Calculated properties

transition-state theory on rev-vdW-DF2//r2SCAN+rVV10 (no better than guessing on published processes) run on uncovered W(110) compared with a SiOCH surrogate, methylated amorphous SiO2 carrying 2.8 Si-bound CH3 and 1.4 OH per nm², initial uptake of tricarbonyl(2,3-dimethylbutadiene)ruthenium with no inhibitor, precursor at 10 Pa (remark: this method missed its lab check on sticking probabilities; first steps on ideal surfaces, not a film's selectivity; one patch of a glass that a learned potential made; the slab may have a lower form; this approach missed its lab check on selectivity; uptake on SiOCH may be too low; uptake on W(110) may be too high) finished: log10 of the uptake rate on W(110) over that on SiOCH (150 °C) = 14.3